crystal	system	theory	result
Ce-alloyed polar Pca2₁ HfO₂ with Ce on 18.8% of cation sites	zero external stress, random alloy modelled by one Hf₂₆Ce₆O₆₄ SQS	r2SCAN+rVV10	mean Ce charge state from Bader partitioning, positive for electron loss 2.41 e; mean Hf charge state from Bader partitioning, positive for electron loss 2.73 e; mean O charge state from Bader partitioning, positive for electron loss -1.34 e
tetragonal (P42/nmc) ZrO2 with Ce on 6.25% of the cation sites	clamped to the polar phase's (001) plane at -1% biaxial strain, in its own lowest orientation, one quasi-random Zr30Ce2O64 cell	r2SCAN+rVV10	mean Ce charge state from Bader partitioning, positive for electron loss 2.41 e; mean Zr charge state from Bader partitioning, positive for electron loss 2.70 e; mean O charge state from Bader partitioning, positive for electron loss -1.34 e
Ce-doped orthorhombic Pbcn Hf₀.₅Zr₀.₅O₂ with 6.25% of cation sites doped	zero external stress, random alloy modelled by one Hf₁₅Zr₁₅Ce₂O₆₄ SQS	r2SCAN+rVV10	mean Ce charge state from Bader partitioning, positive for electron loss 2.44 e; mean Hf charge state from Bader partitioning, positive for electron loss 2.74 e; mean Zr charge state from Bader partitioning, positive for electron loss 2.70 e; mean O charge state from Bader partitioning, positive for electron loss -1.35 e
antipolar orthorhombic (Pbca) Hf0.5Zr0.5O2 with Ce on 6.25% of the cation sites	clamped to the polar phase's (111) plane at +3% biaxial strain, in its own lowest orientation, one quasi-random Hf15Zr15Ce2O64 cell	r2SCAN+rVV10	mean Ce charge state from Bader partitioning, positive for electron loss 2.42 e; mean Hf charge state from Bader partitioning, positive for electron loss 2.73 e; mean Zr charge state from Bader partitioning, positive for electron loss 2.69 e; mean O charge state from Bader partitioning, positive for electron loss -1.35 e
antipolar o-Hf₀.₅Zr₀.₅O₂ (Pbca) with Ce substituted at 3.12% of the cation sites	zero external stress, random alloy modelled by one Zr₁₆Hf₁₅CeO₆₄ SQS	r2SCAN+rVV10	mean Ce charge state from Bader partitioning, positive for electron loss 2.41 e; mean Hf charge state from Bader partitioning, positive for electron loss 2.73 e; mean Zr charge state from Bader partitioning, positive for electron loss 2.69 e; mean O charge state from Bader partitioning, positive for electron loss -1.35 e
antipolar o-HfO₂ (Pbca) with Ce substituted at 6.25% of the cation sites	film constrained in plane to the (001) net of the polar phase, biaxially strained by -2%, own lowest-energy orientation, alloy modeled by one Hf₃₀Ce₂O₆₄ SQS	r2SCAN+rVV10	mean Ce charge state from Bader partitioning, positive for electron loss 2.41 e; mean Hf charge state from Bader partitioning, positive for electron loss 2.73 e; mean O charge state from Bader partitioning, positive for electron loss -1.35 e
Ce-substituted ZrO₂ (monoclinic, P21/c) with a Ce cation fraction of 6.25%	zero external stress, random alloy modelled by one Zr₃₀Ce₂O₆₄ SQS	r2SCAN+rVV10	mean Ce charge state from Bader partitioning, positive for electron loss 2.41 e; mean Zr charge state from Bader partitioning, positive for electron loss 2.68 e; mean O charge state from Bader partitioning, positive for electron loss -1.33 e
Ce-doped orthorhombic Pbcn HfO₂ with 3.12% of cation sites doped	zero external stress, random alloy modelled by one Hf₃₁CeO₆₄ SQS	r2SCAN+rVV10	mean Ce charge state from Bader partitioning, positive for electron loss 2.44 e; mean Hf charge state from Bader partitioning, positive for electron loss 2.74 e; mean O charge state from Bader partitioning, positive for electron loss -1.36 e